{"formula": "BaCsSi2NH6F22", "sg": "P1", "xc": "HSE06", "computed least direct gap [eV]": 6.78}
{"formula": "alpha-lithium ferrite", "xc": "r2SCAN+U", "computed least direct gap [eV]": 2.48}
{"formula": "BiNaO2", "sg": "R-3m", "xc": "r2SCAN+rVV10", "computed least direct gap [eV]": 1.88}
{"formula": "Ga2TaSe5", "sg": "P1", "xc": "r2SCAN+rVV10", "computed least direct gap [eV]": 0.32}
{"formula": "Be5CaP4", "sg": "P6_3mc", "xc": "HSE06", "computed least direct gap [eV]": 1.77}
{"formula": "In2Tl4Se5", "sg": "P2_1/c", "xc": "HSE06+D3", "computed least direct gap [eV]": 0.86, "computed band gap with spin-orbit coupling [eV]": 0.61, "density [g/cm³]": 7.87, "energy above competing phases [meV/atom]": 28}
{"formula": "SnCoO4", "sg": "P-1", "xc": "r2SCAN+U+rVV10", "computed least direct gap [eV]": 1.38}
{"formula": "half-Heusler NbRuSb", "sg": "F-43m", "xc": "HSE06", "computed least direct gap [eV]": 2.33}
{"formula": "GeO", "sg": "P21/c", "xc": "HSE06", "computed least direct gap [eV]": 2.26, "computed band gap with spin-orbit coupling [eV]": 2.26}
{"formula": "Zr2CuAgN2S2", "sg": "Pm", "xc": "HSE06", "computed least direct gap [eV]": 2.19, "computed band gap with spin-orbit coupling [eV]": 2.19}
{"formula": "Na2Se2O7", "sg": "P-1", "xc": "r2SCAN0", "computed least direct gap [eV]": 6.74, "density [g/cm³]": 3.46, "energy above competing phases [meV/atom]": -10}
{"formula": "AlDy2FrO5", "sg": "I4/mcm", "xc": "r2SCAN", "remark": "4f levels left out", "computed least direct gap [eV]": 3.10}